Calculations on an isolated sheet of BiSbTe3 (R3m, No. 160) (2-layer-thick film) with HSE03 yield a computed lowest direct band-gap energy E_dir of 0.750 eV.

With HISS, we obtain for Mo2TaW6Nb3 (Immm, No. 71) a mean atomic volume of 16 Å³/atom.

Calculations on a Sn-for-Mg substitution (SnMg) in RhRuZrMg (P4mm, No. 99) (1-in-8 replacement) with r2SCAN+rVV10 (remark: doubtful: it includes the strain energy of another functional's geometry) yield an energy of substitution of -1.1 eV.

Calculations on Ru2ZrSc (Fm-3m, No. 225) with r2SCAN+rVV10 yield a DOS within ~0.2 eV of E_F of 0.412 states/eV per atom and a Fermi-surface average of v_F of 7.016 10⁵ m/s.